Computed values

We ran optB86b-vdW on Ti2Se (titanium selenide) [P63/mmc, hexagonal] and found that its formation energy from the elements is -0.75 eV per atom. When Ba2YS3 (barium yttrium sulfide) [P-3m1, trigonal] is calculated with OFR2 (remark: doubtful: it includes the strain energy of another functional's geometry), the formation energy from the elements is -2.22 eV per atom. We ran DFT-r2SCAN on Ga2Al5As7 [R3m] and found that its formation energy from the elements is -0.58 eV per atom. When RbLiZnS2 (rubidium lithium zinc sulfide) [C2/c, monoclinic] is calculated with DFT (LDA), the formation energy from the elements is -1.22 eV per atom. When ordered Ga0.4Al0.6As [R3m, rhombohedral] is calculated with rev-vdW-DF2 (remark: doubtful: it includes the strain energy of another functional's geometry), the formation energy from the elements is -0.42 eV per atom. When CoSnCl2F4 [P-1, triclinic] is calculated with DFT-PBEsol, the formation energy from the elements is -1.66 eV per atom. When LiAgB2S4 [I-4] is calculated with DFT-PBEsol, the formation energy from the elements is -0.58 eV per atom. We ran DFT (LDA) on RbKCaO2 (rubidium potassium calcium oxide) [I4mm, tetragonal] and found that its formation energy from the elements is -1.63 eV per atom.